Within GGA-PBEsol, the hafnium vanadium nitride HfVN2 (space group Pmmn, #59) is found to have a N(E) within ~0.2 eV of EF of 0.483 states/eV per atom.
the tantalum niobium silicide Ta3Nb3Si4 (space group Amm2, #38) ((001) biaxial strain, ε = +1.6%) was studied in r²SCAN, where its N(E) within ~0.2 eV of EF equals 0.581 states/eV per atom, its energy relative to the unstrained structure equals 9.442 meV per atom and its mean in-plane normal stress in the tension-positive convention equals 5.930 GPa.
Within GGA-PBE, InAlAsBi (space group P3m1, #156) is found to have a N(E) within ~0.2 eV of EF of 0.168 states/eV per atom and a ⟨vF⟩ of 3.317 10⁵ m/s.
Within LDA, CsCl-type CoSi is found to have a N(E) within ~0.2 eV of EF of 0.995 states/eV per atom, a spin polarisation near the Fermi level of -34.61 % and a max. atomic spin moment ms of 0.268 μB.
Within LAK, Pb4C3Ge (space group P3m1, #156) is found to have a N(E) within ~0.2 eV of EF of 0.302 states/eV per atom.
Within r²SCAN, ReSSe (space group R3m, #160) is found to have a N(E) within ~0.2 eV of EF of 0.670 states/eV per atom and a ⟨vF⟩ of 3.632 10⁵ m/s.
Within GGA-PBEsol, intermetallic Co2Ni2Ag (space group R-3m, #166) is found to have a N(E) within ~0.2 eV of EF of 1.218 states/eV per atom, a spin polarisation near the Fermi level of -73.93 % and a max. atomic spin moment ms of 1.728 μB.
Within PBE+D3(BJ), the zirconium chloride ZrCl3 (space group P63/mcm, #193) (ε_[1-100] = +1.5%, uniaxial) (remark: doubtful) is found to have a N(E) within ~0.2 eV of EF of 0.387 states/eV per atom.